DFT results

Calculations on a lone Al ad-atom on Mo(110) with transition-state theory on r²SCAN+rVV10 (remark: this method missed its lab check on barriers) yield an adatom hop rate per path along the easy diffusion direction at 25 °C of 16000 s⁻¹, an adatom hop rate per path along the easy diffusion direction at 100 °C of 780000 s⁻¹, an adatom hop rate per path along the easy diffusion direction at 250 °C of 6.7e+07 s⁻¹ and an adatom hop rate per path along the easy diffusion direction at 400 °C of 7.9e+08 s⁻¹.

With transition-state theory on r²SCAN+rVV10, we obtain for a lone Ir ad-atom on Cu(110) (remark: this method missed its lab check on barriers; the adatom is metastable, as it's lower once it enters or rearranges the surface) an adatom hop rate per path along the easy diffusion direction at 25 °C of 2600 s⁻¹, an adatom hop rate per path along the easy diffusion direction at 100 °C of 160000 s⁻¹, an adatom hop rate per path along the easy diffusion direction at 250 °C of 1.8e+07 s⁻¹ and an adatom hop rate per path along the easy diffusion direction at 400 °C of 2.4e+08 s⁻¹.

With transition-state theory on RPBE, we obtain for an adsorbed Cu monomer on N-modified Co(0001) (¼ ML N) (remark: not checked against measurements; the added element's arrangement is assumed; only a scale, as the barrier is under 3 kT) an adatom hop rate per path along the easy diffusion direction at 250 °C of 2.5e+11 s⁻¹ and an adatom hop rate per path along the easy diffusion direction at 400 °C of 4.5e+11 s⁻¹.

With transition-state theory on RPBE with r²SCAN+rVV10's prefactor, we obtain for a single Ru adatom on W(110) with 0.25 ML Ga substituted into the top layer (remark: not checked against measurements; the added element's arrangement is assumed) an adatom hop rate per path along the easy diffusion direction at 25 °C of 2.3e-08 s⁻¹, an adatom hop rate per path along the easy diffusion direction at 100 °C of 0.00023 s⁻¹, an adatom hop rate per path along the easy diffusion direction at 250 °C of 7.9 s⁻¹ and an adatom hop rate per path along the easy diffusion direction at 400 °C of 2600 s⁻¹.

With transition-state theory on PBEsol with r²SCAN+rVV10's prefactor, we obtain for a single Cu adatom on one layer of pseudomorphic Ir on Ru(0001) (remark: not checked against measurements; the added element's arrangement is assumed) an adatom hop rate per path along the easy diffusion direction at 25 °C of 1.1e+10 s⁻¹, an adatom hop rate per path along the easy diffusion direction at 100 °C of 3.1e+10 s⁻¹ and an adatom hop rate per path along the easy diffusion direction at 250 °C of 1e+11 s⁻¹.

With transition-state theory on r²SCAN+rVV10, we obtain for a single Ru adatom on Ta(110) with Si in a quarter of its top layer (remark: not checked against measurements; a lower route may have been missed; the added element's arrangement is assumed) an adatom hop rate per path along the easy diffusion direction at 25 °C of 1.6e-14 s⁻¹, an adatom hop rate per path along the easy diffusion direction at 100 °C of 3.3e-09 s⁻¹, an adatom hop rate per path along the easy diffusion direction at 250 °C of 0.0037 s⁻¹ and an adatom hop rate per path along the easy diffusion direction at 400 °C of 8.3 s⁻¹.

Calculations on a single Ta atom adsorbed on the pristine β-Mo2N(001) surface with transition-state theory on rev-vdW-DF2 (remark: the same calculation in r2SCAN+rVV10 missed its lab check on barriers; the adatom is metastable, as it's lower once it enters or rearranges the surface) yield an adatom hop rate per path along the easy diffusion direction at 25 °C of 4.3e-05 s⁻¹, an adatom hop rate per path along the easy diffusion direction at 100 °C of 0.099 s⁻¹, an adatom hop rate per path along the easy diffusion direction at 250 °C of 680 s⁻¹ and an adatom hop rate per path along the easy diffusion direction at 400 °C of 92000 s⁻¹.

With transition-state theory on RPBE with rev-vdW-DF2's prefactor, we obtain for a single N adatom on bare θ-TaN(0001), ending in Ta (remark: the same calculation in r2SCAN+rVV10 missed its lab check on barriers) an adatom hop rate per path along the easy diffusion direction at 25 °C of 5000 s⁻¹, an adatom hop rate per path along the easy diffusion direction at 100 °C of 360000 s⁻¹, an adatom hop rate per path along the easy diffusion direction at 250 °C of 4.9e+07 s⁻¹ and an adatom hop rate per path along the easy diffusion direction at 400 °C of 7.5e+08 s⁻¹.